DFT results

At the harmonic transition-state theory on RPBE//rev-vdW-DF2 level, CH3CH2CHC(a) → CH3CHCHC(a) + H(a) on the Rh(100) facet shows a log10 of the forward rate constant in s⁻¹ (200 °C) of 7.5, a log10 of the forward rate constant in s⁻¹ (300 °C) of 8.5, a log10 of the forward rate constant in s⁻¹ (400 °C) of 9.1 and a log10 of the backward rate constant in s⁻¹ (300 °C, per site at unit coverages) of 7.4.

According to harmonic transition-state theory on rev-vdW-DF2, the surface step Ir(CH2CHCH2)(CO)3* + O* → Ir(CH2CHCH)(CO)3* + OH* on an Ir(211) slab carrying 7.7 preadsorbed O atoms per nm² (in-plane cell area 1.82 nm²) (remark: this method missed its lab check on clean surfaces' barriers; an adsorbed state may be short-lived; it may split as it lands; only an estimate, as no saddle converged; may be too fast, as any rise to the separated fragments isn't counted) has a log10 of the forward rate constant in s⁻¹ (200 °C, per site at unit coverages) of 3.1, a log10 of the forward rate constant in s⁻¹ (300 °C, per site at unit coverages) of 4.8 and a log10 of the forward rate constant in s⁻¹ (400 °C, per site at unit coverages) of 6.0.

According to harmonic transition-state theory on RPBE//rev-vdW-DF2, the reaction Mo((CH3)3CN)2(N(CH3)2)2* → Mo((CH3)3CN)2(N(CH3)2)* + N(CH3)2* on Mo(110) precovered with 14.3 Zn per nm² (in-plane cell area 1.75 nm²) (remark: DFT didn't follow the whole path; may be too fast, as any rise to the separated fragments isn't counted; the reactant is unbound in this method, so this means little) has a log10 of the forward rate constant in s⁻¹ (200 °C) of 8.0, a log10 of the forward rate constant in s⁻¹ (300 °C) of 9.0 and a log10 of the forward rate constant in s⁻¹ (400 °C) of 9.7.

According to harmonic transition-state theory on RPBE//rev-vdW-DF2, the reaction Ru(EtCp)2* → Ru(EtCp)* + (EtCp)* on Ru(10-15) precovered with 1.2 (EtCp) per nm² (in-plane cell area 1.69 nm²) (remark: an adsorbate's ring lies on the surface, and has nearly left its metal; an adsorbed state may be short-lived; the barrier may be far too high, as the path may not begin at the reactant's lowest pose; may be too fast, as any rise to the separated fragments isn't counted; the reactant is unbound in this method, so this means little) has a log10 of the forward rate constant in s⁻¹ (200 °C) of 9.1, a log10 of the forward rate constant in s⁻¹ (300 °C) of 9.7 and a log10 of the forward rate constant in s⁻¹ (400 °C) of 10.2.